Simulation summary

y-yttrium disilicate
functional: r2SCAN
mass density: 4.06 g/cm3
decomposition energy (negative if stable): 6 meV atom⁻¹
cohesive energy per atom: 6.91 eV atom⁻¹
measured: Y2Si2O7 (phase not stated): density 4.06 g/cm³

ilmenite-type NiMnO₃
functional: r2SCAN+U
mass density: 5.67 g/cm3
decomposition energy (negative if stable): -43 meV atom⁻¹

rhombohedral Y₂Zn₁₅Ga₂ in R3̄m
functional: r2SCAN
mass density: 7.24 g/cm3
decomposition energy (negative if stable): 11 meV atom⁻¹
cohesive energy per atom: 2.17 eV atom⁻¹
electronic density of states at the Fermi level N(EF): 0.21 per eV per atom

tetragonal Cs₈Te (310) surface in I4/m
functional: r2SCAN
surface energy γ: 0.1 J/m^2

LiRh3Ge6 in P-3m1, (10-11) surface
functional: r2SCAN
WF: 4.2 eV

Ta5CN4 in P-6m2
functional: r2SCAN
ΔEf: -1.1 eV atom⁻¹

Cs2Sn5Si3B16N16F24 in P1
functional: HSE06
theoretical energy band gap: 5.2 eV

tetragonal GaGeNbO₆ in I4̄
functional: r2SCAN
total magnetic moment per atom: 0.0 μB per atom